DFT results

Calculations on fluorine substituting for oxygen in amorphous gallium zinc oxide with Ga:Zn = 1:5 (at an O site originally bonded to Zn at 1.90 Å, Zn at 1.95 Å, Zn at 1.99 Å, Zn at 2.06 Å) with DD-PBE0 (remark: a learned potential made the glass; not checked against measurements; one site in one model) yield a Fermi level, counted upwards from the conduction band minimum, at which the ion takes two electrons and parts into a neutral O vacancy and a distant ion (charge +1) of -0.28 eV.
With r2SCAN+rVV10 on r2SCAN geometries, we obtain for an extra Ti atom in amorphous HfAl2O5 (Fermi level at mid-gap) (remark: not checked against measurements; a learned potential made the glass) a preferred charge state of 4 e.
With transition-state theory on r2SCAN+rVV10 with RPBE's prefactor, we obtain for an individual W atom on the (100) surface of Fe (remark: this method missed its lab check on barriers; the prefactor is assumed, and may be tenfold off) a Γ_ex per path for adatom exchange with a surface atom at 25 °C of 1400 s⁻¹, a Γ_ex per path for adatom exchange with a surface atom at 100 °C of 89000 s⁻¹, a Γ_ex per path for adatom exchange with a surface atom at 250 °C of 1e+07 s⁻¹ and a Γ_ex per path for adatom exchange with a surface atom at 400 °C of 1.4e+08 s⁻¹.
With BEEF-vdW on rev-vdW-DF2 geometries, we obtain for an ordered monolayer of the phosphonic acid C12H24F3O3P (R-PO(OH)2 → RPO3H* + H*, R = 12,12,12-trifluorododecyl, H* on a surface anion) on bare w-ZnO(10-10) (2.98 molecules per nm², 1 per cell) (remark: this kind of calculation missed its lab check; such changes were mostly too negative) a work function shift ΔΦ on coating (vacuum-level step, excluding band bending) of 0.20 eV.
With r2SCAN on PBEsol geometries, we obtain for randomly distributed substitutional Rh on Ti sites in titanium silicide (TiSi2) in Fddd (2.9 per 100 lattice sites, or 9% of the Ti sites) an approximate relative contribution of titanium to the PDOS at E_F of 74 %, an approximate relative contribution of silicon to the PDOS at E_F of 18 % and an approximate relative contribution of rhodium to the PDOS at E_F of 8 %.
With HSE06, we obtain for the amorphous Al2O3/bixbyite In2O3(001) interface with one nearby O atom replaced by N (7.2 Å into the bixbyite In2O3 from interface 1) (remark: one site in one model; a metastable level; the defect moves or rebonds away from this site; includes a wider rearrangement of the stack; an unsure charge correction; this method missed its lab check) a +4/+3 transition level above the VBM of bixbyite In2O3 of 1.83 eV.
With ωB97M-V/SMD//B3LYP-D4, we obtain for aq. HO2⁻ oxidation of SiH(SiH3)2-SiH3 (Si-Si bond, Si cluster model) (2 further explicit waters, etchant at 1 mol/L, multistep oxidation) (remark: this method missed its lab check; the change with temperature is unreliable) a free energy of activation ΔG_act (80 °C, max. rise from reactants or any prior minimum) of 65.0 kJ/mol and a common logarithm of the transition-state theory (TST) rate per bond per second in 1 molar etchant at 80 °C of 3.2.
With r2SCAN with a full core hole, we obtain for an O atom (neighbours Ga at 1.87 Å (which has 5 O), Zn at 1.89 Å (4 O), Zn at 1.91 Å (4 O)) in a-GaZnO (Ga:Zn = 2:1) (defect-free, quenched sample 5, 1 eV broadening, energy scale calibrated to ZnO's measured peak) (remark: such values missed their lab check; a learned potential made the glass) an O K-edge XAS peak position (5th of 5 peaks) of 547.1 eV.
Calculations on diffusion of the pair of substitutional Ta and a vacancy on Si sites along the (211) twin boundary in C11b MoSi2 with RPBE (remark: not checked against measurements) yield a migration barrier along [1-20] of 3.23 eV, a migration barrier along [21-5] of 3.62 eV and a lowest-direction migration energy relative to bulk of 2.08 eV.
With finite-field PBEsol, we obtain for those unreacted O-H bonds that were held in place (5 per cell) around the step O-Hf(OMe)3* + H2S → O-Hf(OMe)2(SH)* + MeOH (earlier: Hf(OMe)4 monomer binds at O-H and loses OMe as MeOH) on α-cristobalite SiO2(101) with 4.9 single silanols per nm² (1.6 nm² cell) (remark: not checked against measurements; each bond is taken as a local mode) a total IR absorption intensity of these bonds' stretches in the step's initial state (E-field along the surface normal) of 292 km/mol.
With r2SCAN+rVV10//rev-vdW-DF2, we obtain for the reaction Ta((CH3)3CN)(N(CH3)2)3(g) + 3 [Al(CH3)2Cl]2(g) → Al3Ta(s) + 3 Al(CH3)Cl2(g) + CH3C(CH2)CH3(g) + 3 CH3NCH2(g) + 5/4 C2H4(g) + HCN(g) + 3/2 H2(g) + 11/2 CH4(g) (remark: this method missed its lab check, putting depositions too far uphill) a reaction energy without zero-point or thermal corrections of 9.01 eV, a Gibbs reaction energy at 200 °C, all gases at 1 bar each of 0.25 eV, a Gibbs reaction energy at 300 °C, all gases at 1 bar each of -1.39 eV and a Gibbs reaction energy at 400 °C, all gases at 1 bar each of -3.00 eV.
With HSE06, we obtain for the Ni_i defect in ordered Mg0.25Zn0.75Se in P-43m (an ordered alloy) (remark: a lower state may be missing; less sure for a partly filled d or f shell; the host's gap may be too narrow; this method missed its lab check) a (+/0) defect level above the top of the valence band of 2.12 eV and a (+/0) defect level below the bottom of the conduction band of 0.52 eV.
Calculations on a Ga atom (bonded to 4 O at 1.77 to 1.91 Å) in amorphous Ga-Zn oxide (Ga:Zn = 1:1) (defect-free, quenched sample 8) with HSE06 on r2SCAN geometries (remark: such values missed their lab check; a learned potential made the glass) yield a gallium-71 quadrupolar coupling C_Q of -18.1 MHz.
Calculations on an ordered alloy with S substituting for 1 of 16 Ge atoms in Ge in Fd-3m (neutral Ge15S cell of symmetry F-43m, in shear on (111) along [11-2], other stresses relaxed) with r2SCAN (remark: not checked against measurements; earlier instabilities weren't tested) yield a theoretical shear strength at the first true-stress peak of 4.23 GPa, a γ_eng at τ_peak of 28 % and a solute-induced relative change in the ideal shear strength (ISS) of the host of -31.7 %.
Calculations on adsorbed SiH4 on Rh(111) with preadsorbed F at 11.9 atoms/nm² (1.01 nm² cell) with RPBE//rev-vdW-DF2 (remark: the same calculation in rev-vdW-DF2 missed its lab check on clean surfaces; it may split as it lands) yield a ΔE_ads (negative for stable adsorption) of -0.06 eV.
Calculations on an In atom (bonded to 6 O; 3.68 Å from the defect) at an O vacancy holding one H (charge +1; as H on metal; the missing O was bonded to 1 In and 2 Ga; nearest metals Ga at 1.6 Å, In at 2.1 Å, Ga at 2.1 Å, In at 3.5 Å and Ga at 3.7 Å) in a-InGaO (In:Ga = 1:1) with HSE06 on r2SCAN geometries (remark: such values missed their lab check, which had only other elements; a learned potential made the glass) yield a ¹¹⁵In NMR quadrupolar coupling parameter C_Q of -214 MHz.
Calculations on the Cl_O–Zr_Al center in sapphire (Al2O3) (charge +1, spin 1/2, about C1 symmetry, nucleus: Cl with 3 Al at 2.13 to 2.27 Å and 1 Zr at 2.39 Å, part of the defect, 2.39 Å from the atom with the most spin) with r2SCAN on HSE06 geometries (remark: the isotropic part lacks core polarization; in a test radical the isotropic part was over 25% off the all-electron value) yield a ³⁵Cl isotropic hyperfine coupling constant of 0.39 MHz and a ³⁵Cl dipolar hyperfine constant T (A∥ = a_iso + 2T) of 1.00 MHz.
Calculations on SiHCl2(a) → SiHCl(a) + Cl(a) on Ti5Si3(0001)-Si/Ti with harmonic transition-state theory on rev-vdW-DF2 (remark: this method missed its lab check on barriers; the program warned about an electronic state; no saddle was found on the path) yield a base-10 logarithm of the forward reaction rate constant in s⁻¹ at 200 °C of 9.6, a base-10 logarithm of the forward reaction rate constant in s⁻¹ at 300 °C of 10.4, a base-10 logarithm of the forward reaction rate constant in s⁻¹ at 400 °C of 11.0 and a log10 of the backward rate constant in site⁻¹ s⁻¹ at 300 °C and unit coverages of -0.9.
With LAK with a full core hole on r2SCAN geometries, we obtain for an O atom (neighbours Ga at 1.81 Å (which has 4 O), Ga at 1.91 Å (3 O), Zn at 1.94 Å (4 O); 3.16 Å from the defect) at an O vacancy (charge 0; the missing O was bonded to 3 Ga; nearest metals Ga at 1.6 Å, Ga at 1.6 Å, Ga at 2.9 Å, Zn at 3.7 Å and Ga at 3.7 Å) in a-GaZnO (Ga:Zn = 5:1) (1 eV broadening, energy scale calibrated to ZnO's measured peak) (remark: such values missed their lab check; a learned potential made the glass) an oxygen K-edge XAS onset (0.25 Mb cross-section threshold) of 532.23 eV, a centroid energy of the O K-edge absorption spectrum between 528 and 548 eV of 538.74 eV, an energy of the 1st of 3 peaks in the oxygen K-edge X-ray absorption spectrum of 534.3 eV, an absorption peak position E_peak at the O K edge (peak 2 of 3) of 538.4 eV and an O K-edge photoabsorption peak location (no. 3 of 3) of 544.3 eV.
Calculations on an ordered monolayer of the alcohol C18H38O (R-OH → RO* + ½ H2, R = octadecyl) on adsorbate-free Pt(111) surface with r2SCAN+rVV10 on rev-vdW-DF2 geometries (remark: this kind of calculation missed its lab check) yield an optimal packing density among 3.75, 4.28 and 5 (lowest energy per molecule) of 3.75 molecules/nm².
With rev-vdW-DF2, we obtain for Pd substituting for one Mo atom at a depth of 1.5 Å in Si-terminated Mo3Si(110) (Pd relaxes off the site) (remark: this method missed its lab check on pure metals) a substitution energy E_sub (Pd on the Mo site, elemental solid reference states) of 0.71 eV and a ΔE_seg (this site minus the equivalent site at 4.1 Å depth) of -0.55 eV.
Calculations on an O atom (bonded to 1 In, 1 Ga and 1 Zn at 1.87 to 2.12 Å) in amorphous In-Ga-Zn oxide (In:Ga:Zn = 2:1:2) (defect-free, quenched sample 5) with HSE06 on r2SCAN geometries (remark: such values missed their lab check; a learned potential made the glass) yield a C_Q (e²qQ/h) of ¹⁷O of 5.78 MHz.
With HSE06, we obtain for C on O's site next to C on O's site in monoclinic ZrO2 in P21/c (charge -1, spin 1/2, on the O site with 4 Zr at a mean 2.21 Å and the O site with 3 Zr at a mean 2.09 Å, about C1 symmetry, nucleus: O with 3 Zr at 2.03 to 2.16 Å, 2.99 Å from the atom with the most spin) (remark: this charge is never the stable one) an isotropic hyperfine parameter a for ¹⁷O of -4.50 MHz, a uniaxial hyperfine constant b of the oxygen-17 nucleus (A∥ = a + 2b) of -3.31 MHz, a ¹⁷O quadrupole coupling constant of -0.54 MHz, an asymmetry parameter of the electric-field-gradient (EFG) tensor of 0.78, a net spin within the atom's Voronoi cell of 0.028 electrons and a s-projected spin magnetization within the atom's PAW sphere of 0.001 electrons.
Calculations on interstitial Ni at the P core of the perfect 60° dislocation in GaP in F-43m (Burgers vector 1/2⟨110⟩, line along ⟨110⟩, glide plane (111), core structure: glide set, with a 5/7 ring and a single period, one defect per 15.4 Å of line) with r2SCAN (remark: this method missed its lab check in Si) yield an E_b to the dislocation (E_b > 0 attractive), E_F − E_VBM = 0.38 eV of 1.69 eV and an E_b to the dislocation (E_b > 0 attractive), E_F − E_VBM = 1.11 eV of 1.37 eV.
With r2SCAN, we obtain for CdS in P63mc (wurtzite structure, in tension along [0001], other stresses relaxed) a length of the most stretched Cd–S bond at 12.5% tensile strain of 2.692 Å, a length of the most stretched Cd–S bond at 15% tensile strain of 2.765 Å, a length of the most stretched Cd–S bond at 16.9% tensile strain of 2.840 Å, a length of the most stretched Cd–S bond at 17.5% tensile strain of 2.873 Å, a length of the most stretched Cd–S bond at 18.1% tensile strain of 2.905 Å and a length of the most stretched Cd–S bond at 18.8% tensile strain of 2.946 Å.
With r2SCAN, we obtain for an O atom (bonded to 1 Ga and 2 Zn; 3.78 Å from the defect) at an O vacancy holding one H (charge -1; as H on metal; the missing O was bonded to 2 In and 1 Ga; nearest metals In at 1.9 Å, In at 2.1 Å, Ga at 2.4 Å, Ga at 3.3 Å and Ga at 3.4 Å) in amorphous multicomponent oxide with In, Ga and Zn cations in a mole ratio of 3:2:1 (remark: not checked against measurements; a learned potential made the glass; it may ionize in a larger cell; metals trap two of the electrons, and in HSE06 such forms are almost never as stable as charge +1; without the cell's charged background, about 0.2 eV higher per unit of positive charge; with the core hole its sign may differ) an O 1s BE shift (initial state only) vs. mean O BE of the defect-free film of -0.29 eV and an O 1s BE shift (initial state only, same atom, defective minus pristine) of -0.09 eV.
With r2SCAN-D4/SMD//B3LYP-D4, we obtain for Ge–Ge bond oxidation in GeH(GeH3)2-GeH3 (a germanium cluster model) by H2O2 in aqueous solution (3 further explicit waters, etchant at 1 mol/L, one-step oxidation) (remark: this method missed its lab check; another saddle is lower in this method; ωB97M-V's barriers for Ge and SiGe are far above those from measured etch rates) a free energy of activation ΔG_act (25 °C, max. rise from reactants or any prior minimum) of 139.7 kJ/mol and a common logarithm of the transition-state theory (TST) rate per bond per second in 1 molar etchant at 25 °C of -11.7.
Calculations on the B_i defect in Ru-Al compound Ru2Al3 in I4/mmm (most stable site, B next to 2 Al and 4 Ru, B taken from B2H6 with release of H2) with RPBE on rescaled r2SCAN geometries (remark: not checked against measurements) yield a solution energy E_sol excluding zero-point energy of 1.05 eV and an impurity solution energy after r2SCAN zero-point correction of 0.75 eV.
Calculations on the Au_i defect in ordered Ga0.25Al0.75P in P-43m (an ordered alloy, with the pure elements as reservoirs) with r2SCAN with HSE06 band edges (remark: a lower state may be missing; not checked against measurements) yield a formation energy with the Fermi level at midgap of 2.51 eV and a ground-state defect charge for E_F − E_V = E_g/2 of 1 e.
Calculations on C on O's site next to Ti on Hf's site in HfZrO4 in Pc (polar orthorhombic phase, Hf and Zr in alternate (001) planes, charge -1, spin 1/2, on the O site with 2 Hf and 1 Zr at a mean 2.11 Å, about C1 symmetry, nucleus: O with 2 Hf at 2.04 to 2.15 Å and 1 Zr at 2.15 Å, 2.72 Å from the atom with the most spin) with HSE06 (remark: this charge is never the stable one) yield a PAW-sphere p spin population of the atom of 0.030 electrons.
Calculations on the W monomer on Cu(111) with a quarter of the first-layer atoms replaced by Sb with transition-state theory on RPBE with r2SCAN+rVV10's prefactor (remark: not checked against measurements; the adatom is metastable, as it's lower once it enters or rearranges the surface; functionals disagree on its spin; the added element's arrangement is assumed; the prefactor is assumed, and may be tenfold off) yield a Γ_ex per path for adatom exchange with a surface atom at 25 °C of 2.7 s⁻¹, a Γ_ex per path for adatom exchange with a surface atom at 100 °C of 760 s⁻¹, a Γ_ex per path for adatom exchange with a surface atom at 250 °C of 460000 s⁻¹ and a Γ_ex per path for adatom exchange with a surface atom at 400 °C of 1.6e+07 s⁻¹.
With RPBE + harmonic transition-state theory on rescaled r2SCAN geometries and vibrations, we obtain for interstitial P (P_i) diffusion in nickel silicide (NiSi) in Pnma (at rest P takes a site of Si and pushes that atom out, in the fastest direction, along [010], under 1 bar of P2, as if the solution stayed dilute and no compound formed) (remark: not checked against measurements; the lowest interstitial has a host atom off its site, which may take a high barrier to reach; in the undisturbed crystal it would dissolve less, bind to vacancies much more strongly and perhaps move faster; one saddle of the network is mostly a move of host atoms, with an assumed prefactor; reaching this path from the most stable site may cost more) a base-10 logarithm of the permeability in atoms per meter per second at 100 °C of -28.4, a base-10 logarithm of the permeability in atoms per meter per second at 400 °C of -8.1 and a base-10 logarithm of the permeability in atoms per meter per second at 800 °C of 1.5.